With DFT (PBE), we obtain for ordered K₀.₈Na₀.₂Cl (I4/m, tetragonal) (at 8 GPa) a volume of 23.6 Å³/atom.